r²SCAN ΔSCF run on α-aluminum(III) oxide, native O interstitial, charge -2, atom: Al with 7 O at 1.82 to 2.36 Å, 1.9 Å from the defect (remark: such values missed their lab check, which had only other elements) finished: core-level Al 2p binding-energy shift (relative to the perfect crystal) = -0.58 eV, initial-state part of the Al 2p shift (relative to the perfect crystal) = -0.53 eV, final-state (screening) part of the Al 2p shift (relative to the perfect crystal) = -0.05 eV
HSE06 ΔSCF on r²SCAN geometries run on wurtzite AlN (P63mc), interstitial H next to interstitial N, charge 0, atom: Al with 5 N at 1.87 to 2.10 Å, 1.9 Å from the defect (remark: such values missed their lab check, which had only other elements) finished: core-level Al 2p binding-energy shift (relative to the perfect crystal) = 0.07 eV